Simulation summary

| compound | case | method | remark | barrier to permeation (highest point of the easiest path through the glass, relative to the free gas, median over 5 cells) [eV] | barrier to permeation with zero-point energy (highest point of the easiest path through the glass, relative to the free gas, median over 5 cells) [eV] | barrier to diffusion (highest point of the easiest path through the glass, relative to the lowest site, median over 5 cells) [eV] | barrier to diffusion with zero-point energy (highest point of the easiest path through the glass, relative to the lowest site, median over 5 cells) [eV] |
|---|---|---|---|---|---|---|---|
| a-SiO₂ | one N2 molecule | r2SCAN+rVV10 | a learned potential made the glass | 0.79 | 0.84 | 1.07 | 1.10 |